DFT results

compound	space group	case	theory	remark	result
4H-SiC	P6₃mc, no. 186	complex of magnesium replacing silicon and magnesium replacing silicon, hk configuration on the Si sublattice, M = 2 μB (q = 0) and 3 μB (q = -1), metastable geometry in the -1 charge state	DD-r²SCAN + one-dimensional multiphonon theory with HSE06 coupling	the spin is unsure; may be a broken-symmetry spin state; from an extrapolated curve; depends on where the coupling is taken; such values missed their lab check badly, and real capture can be far faster	hole trapping cross-section at 300 K, direct multiphonon mechanism, trap charge -1 before capture 5.8e-15 cm²
monoclinic ZrO₂	P2₁/c, no. 14	manganese replacing zirconium, M_tot = 3 μ_B at q = 0, M_tot = 4 μ_B at q = -1	r²SCAN + one-dimensional multiphonon theory with HSE06 coupling	from an extrapolated curve; depends on where the coupling is taken; such values missed their lab check badly, and real capture can be far faster	direct non-radiative multiphonon capture cross-section for electrons at 300 K, defect initially in charge state 0 4.9e-18 cm²
GaAs	-	complex of arsenic on the gallium site and a missing gallium atom, M_tot = 2 μ_B at q = +1, M_tot = 1 μ_B at q = 0	HISS + one-dimensional multiphonon theory with HSE06 coupling	the same atoms are lower as another defect; the spin is unsure; from an extrapolated curve; near or past the s-wave limit, so it only shows fast capture; such values missed their lab check badly, and real capture can be far faster	hole trapping cross-section at 300 K, direct multiphonon mechanism, trap charge 0 before capture 9.5e-14 cm²
Si	-	complex of boron on a lattice site and interstitial silicon, M_tot = 1 μ_B at q = 0, M_tot = 0 μ_B at q = -1	HSE06 + one-dimensional multiphonon theory	one charge is never the lowest (negative U); from an extrapolated curve; other routes probably dominate; such values missed their lab check badly, and real capture can be far faster	hole trapping cross-section at 300 K, direct multiphonon mechanism, trap charge -1 before capture 6.4e-19 cm²; hole trapping cross-section at 150 K, direct multiphonon mechanism, trap charge -1 before capture 1.1e-20 cm²; hole trapping cross-section at 450 K, direct multiphonon mechanism, trap charge -1 before capture 7.2e-18 cm²; C_p (300 K, direct multiphonon capture, defect charge q = -1 before capture) 1e-11 cm³/s; thermal activation energy of σ_p near 300 K, hole capture by the defect in charge state -1 0.16 eV